Calculated properties

1. TiAs$_2$O$_6$F$_2$ (P$\bar{3}$): SCAN+rVV10 volume 13.7 Å³ per atom
2. Sr$_2$CuAuO$_4$ (P4/mmm): DFT-r2SCAN formation energy -1.79 eV per atom
3. GeBi$_2$Te$_4$ (R$\bar{3}$m), [1$\bar{1}$00] axis strained uniaxially by -3.6%: vdW-DF-cx computed band gap 0.47 eV; vs lab value: unstrained GeBi2Te4 (trigonal, R-3m): band gap 0.19 eV
4. Cd$_5$PbSSe$_5$ (R3): r2SCAN0 computed smallest direct gap 2.781 eV
5. In$_3$Al$_4$As$_7$ (R3m): DFT-HSE06 computed smallest direct gap 1.466 eV
6. CdTiTeO$_6$ (P312): r2SCAN+rVV10 volume 12.2 Å³ per atom
7. Sr$_2$PtZn (R3m): MS1 density of states within about 0.2 eV of the Fermi level 0.573 states/eV per atom, mean Fermi velocity 5.192 10⁵ m/s
8. Lu2Mn3Fe (R-3m): DFT-HSE06 (remark: doubtful) volume 20.8 Å³ per atom
9. Hf$_3$ZrCN$_3$ (Pm$\bar{3}$m), ε$_{biax}$ = +1.6% in the (110) plane: PET-OMat-S (machine-learned potential) energy relative to the unstrained cell 9.055 meV/atom, mean in-plane stress, positive in tension 7.388 GPa
10. Al$_2$SSe$_2$ (Cc), ε$_{biax}$ = +1% in the (010) plane: DFT-r2SCAN (remark: without LO-TO splitting) highest zone-center phonon 489 cm⁻¹
11. cubic Ti3AuN (#221), +2% biaxial strain parallel to (001): MS1 density of states within about 0.2 eV of the Fermi level 0.558 states/eV per atom, spin polarisation near the Fermi level 41.06 %, largest spin moment on one atom 0.396 μB, energy relative to the unstrained cell 5.767 meV/atom, mean in-plane stress, positive in tension 5.169 GPa
12. Cs$_3$RbPd$_2$Te$_4$ (C2): vdW-DF-C09 volume 36.1 Å³ per atom
13. 2H-tungsten diselenide, +3% [11$\bar{2}$0]/[0001] shear strain: rMGGAC computed band gap 1.21 eV; vs lab value: unstrained WSe2 (2H, P63/mmc): band gap 1.2 eV (bulk, indirect)
14. BaLaZn2Si2 (P-3m1), -1% biaxial strain in the (0001) plane: DFT-r2SCAN (remark: without LO-TO splitting) highest zone-center phonon 313 cm⁻¹
15. cesium silver bismuth chloride double perovskite, ε$_{biax}$ = -1.6% in the (001) plane: PBE0 computed smallest direct gap 4.464 eV
16. SrBi$_2$S$_6$ (P$\bar{3}$1m), +2% [1$\bar{1}$00] uniaxial strain, lateral dimensions fixed: DFT-HSE06 computed smallest direct gap 0.760 eV, energy relative to the unstrained cell 2.433 meV/atom, uniaxial stress, positive in tension 1.410 GPa
17. Pt$_4$Zn (I4/m): DFT-r2SCAN density of states within about 0.2 eV of the Fermi level 0.969 states/eV per atom
18. ZrCoNiSi2 (I-4m2): WC density of states within about 0.2 eV of the Fermi level 0.738 states/eV per atom, spin polarisation near the Fermi level 3.14 %, largest spin moment on one atom 0.339 μB
19. orthorhombic tridymite (silica) (C222$_1$), ε$_{biax}$ = -1% in the (100) plane: DFT-HSE06 computed band gap 7.45 eV; vs lab value: unstrained SiO2 (quartz, P3121): band gap 9.0 eV (approximate)
20. IrCu$_2$Al (P2/m): DFT-r2SCAN density of states within about 0.2 eV of the Fermi level 0.347 states/eV per atom, mean Fermi velocity 6.416 10⁵ m/s, Drude plasma energy (mean over directions) 6.128 eV, resistivity times mean free path, ρλ (mean over directions) 10.29 10⁻¹⁶ Ω m²
21. Zr$_3$NbZn$_2$ (P4/mmm): MACE-MPA-0 (machine-learned potential) lowest optical phonon at the zone centre (negative if imaginary) 72.48 cm⁻¹
22. MgZn2O3 (I4/mmm), -1.6% biaxial strain in the (001) plane: DFT-r2SCAN mean lattice thermal conductivity at 300 K 14.74 W/(m K), lattice thermal conductivity across the c axis at 300 K 16.90 W/(m K), mean lattice thermal conductivity at 300 K with a single isotope of each element 15.06 W/(m K)
23. Ca$_2$CoO$_3$ (Immm): rigid-ion Morse (force field) (remark: doubtful: it relaxed to a cell whose proportions differ from the given one's by over 8%; without LO-TO splitting) highest zone-center phonon 685 cm⁻¹
24. Ba2ZnO2Cl2 (C2/m): DFT-PBEsol mean electronic relative permittivity 3.607, long-wavelength refractive index (mean over directions) 1.899
25. Rb2AgAlI6 (Fm-3m): mTASK computed smallest direct gap 1.426 eV
26. KGaH4 (F-43m): GAM static dielectric constant 7.9
27. SrAgZn$_2$Sn (Imm2): DFT-r2SCAN volume 22.6 Å³ per atom
28. Co$_2$CuAl$_5$ (Pm): MACE-MPA-0 (machine-learned potential) formation energy -0.27 eV per atom
29. LiVN2 (I-42d): DFT-r2SCAN lowest optical phonon at the zone centre (negative if imaginary) 279.7 cm⁻¹, mean electronic relative permittivity 8.536, long-wavelength refractive index (mean over directions) 2.922, birefringence (extraordinary less ordinary index) 0.428
30. YScAlN3 (P3m1), -0.8% uniaxial strain along [1-100]: DFT-r2SCAN energy relative to the unstrained cell 0.698 meV/atom, uniaxial stress, positive in tension -2.314 GPa
31. In$_2$Ga$_2$NSb$_3$ (P3m1), same cell size and shape as In$_2$Al$_2$NSb$_3$: DFT-PBEsol lowest optical phonon at the zone centre (negative if imaginary) 26.01 cm⁻¹
32. Zr2Ti3Al (R-3m): DFT-PBEsol Poisson's ratio (Hill average) 0.345, longitudinal speed of sound in a polycrystal 5.508 km/s, transverse speed of sound in a polycrystal 2.678 km/s, elastic Debye temperature 339.1 K